| Crystal | Space group | Case | Functional | Density of states N(E) averaged over approximately E<sub>F</sub> ± 0.4 eV [states/eV per atom] |
|---|---|---|---|---|
| Sr<sub>2</sub>Rh<sub>4</sub>AgSn<sub>3</sub> | P-4m2 | neutral Ag-on-Rh antisite defect (Ag<sub>Rh</sub>) (site 2 of 3), 30 atoms per supercell | GGA-PBEsol | 0.511 |
| TiNbSe | P4/nmm | Te-on-Se substitution (Te<sub>Se</sub>), substituted fraction x = 1/8 | HSE06+D3(BJ) | 0.468 |
| La<sub>8</sub>Ge<sub>3</sub>AsTe<sub>4</sub> | R-3m | Se-on-Te substitution (Se<sub>Te</sub>) (site 2 of 2), substituted fraction x = 1/8 | HSE06 | 0.200 |
| La4Ga3Sn | Pmm2 | - | optPBE-vdW | 1.008 |